According to r²SCAN with HSE06 band edges, CaGe on AlGaN2(0001) (remark: this method failed its lab check) has a Schottky barrier Φ_n of 1.14 eV and a Schottky barrier Φ_p of 3.05 eV.

According to r²SCAN with HSE06 band edges, VSn2 on BeTe(001) (remark: this method failed its lab check) has a Schottky barrier Φ_n of 1.90 eV and a Schottky barrier Φ_p of 0.50 eV.

At the r²SCAN+rVV10 with HSE06 band edges level, the interface between Mo(110) and TiO2(101) (rutile type) shows a Schottky barrier Φ_n of 0.51 eV.

According to r²SCAN+rVV10 with HSE06 band edges, the hexagonal Hf(10-11)/cubic MgAl2O4(110) contact (remark: this method failed a lab check: a barrier's change between two metals on one substrate) has a Schottky barrier Φ_n of 2.32 eV and a Schottky barrier Φ_p of 4.95 eV.